## monoclinic Ge₃S₂Cl₂ (C2/m, No. 12)
r2SCAN+rVV10 results
overall nucleus-to-nucleus thickness of the 2D sheet: 3.39 angstrom
interlayer distance in the bulk crystal: 5.67 angstrom
shortest interlayer contact: 3.17 angstrom

## monoclinic C₅H₃ClCuNS (P2₁/c, No. 14)
r2SCAN+rVV10 results
overall nucleus-to-nucleus thickness of the 2D sheet: 11.57 angstrom
interlayer distance in the bulk crystal: 13.37 angstrom
shortest interlayer contact: 2.82 angstrom

## rhombohedral mercury tin arsenide HgSn₂As₂ (R3̄m, No. 166)
r2SCAN+rVV10 results
overall nucleus-to-nucleus thickness of the 2D sheet: 6.70 angstrom
lattice strain on going from bulk to free-standing monolayer: 0.0 %
interlayer distance in the bulk crystal: 9.06 angstrom
shortest interlayer contact: 3.23 angstrom

## Nb2NiTe6 (C2/m)
r2SCAN+rVV10 results
overall nucleus-to-nucleus thickness of the 2D sheet: 4.09 angstrom
interlayer distance in the bulk crystal: 6.79 angstrom
shortest interlayer contact: 3.77 angstrom

## SrRh (R-3m)
r2SCAN+rVV10 results
overall nucleus-to-nucleus thickness of the 2D sheet: 3.79 angstrom
lattice strain on going from bulk to free-standing monolayer: 1.6 %
interlayer distance in the bulk crystal: 8.12 angstrom
shortest interlayer contact: 4.77 angstrom

## monoclinic titanium tin selenide TiSnSe₄ (C2/m, No. 12)
r2SCAN+rVV10 results
overall nucleus-to-nucleus thickness of the 2D sheet: 3.11 angstrom
interlayer distance in the bulk crystal: 6.05 angstrom
shortest interlayer contact: 3.59 angstrom

## orthorhombic lithium amidoborane (Pbca, No. 61)
r2SCAN+rVV10 results
overall nucleus-to-nucleus thickness of the 2D sheet: 6.08 angstrom
interlayer distance in the bulk crystal: 6.69 angstrom
shortest interlayer contact: 2.20 angstrom

## monoclinic niobium palladium telluride Nb₂PdTe₆ (C2/m, No. 12)
r2SCAN+rVV10 results
overall nucleus-to-nucleus thickness of the 2D sheet: 4.25 angstrom
interlayer distance in the bulk crystal: 6.78 angstrom
shortest interlayer contact: 3.75 angstrom